Calculated properties

Within DFT-r2SCAN, Rh5Ga2P (No. 55) is found to have a reflectance (450 nm) of 54 %, a reflectance (550 nm) of 58 %, a reflectance (633 nm) of 56 % and a reflectance (650 nm) of 56 %.